Calculated properties

## Al4 Co1 Pt3 (space group Im-3m)
LDA results
remark: doubtful: it includes the strain energy of another functional's geometry
mixing energy relative to CoAl and PtAl in the Pm-3m structure: 41.99 meV/atom